Computed values

Formula  System  Functional  Remark  Result
Ge:Mg (Fd-3m, [Mg] = 6.8×10²⁰ cm⁻³, 1.56% of Ge sites)  neutral dopants in a periodic supercell, undoped r2SCAN lattice parameters, without SOC, CBM taken at L  HSE06 on r2SCAN geometries  this method missed its lab check  Burstein–Moss shift ΔE$_{BM}$ (undoped host, rigid bands, same hole concentration) 0.883 eV; Drude effective mass for an equal density of holes in the rigid bands of the undoped host 0.318 m_e; unscreened Drude plasma frequency of the pure host with equivalent rigid-band hole doping 2.44 eV
heavily chlorine-doped ZnSe (F-43m, 1.4×10²¹ dopant atoms/cm³ on 6.25% of the selenium sites)  periodic dopants in the neutral charge state, lattice vectors of the r2SCAN-relaxed undoped host, spin-orbit effects omitted  HSE06 on r2SCAN geometries  this method missed its lab check  ΔE$_{BM}$ (pristine host, rigid-band model, equal electron density) 1.554 eV; optical effective mass of the undoped host in the rigid-band approximation at the same electron concentration 0.396 m_e; unscreened plasmon energy of the undoped host at matched electron density in the rigid-band approximation (RBA) 2.19 eV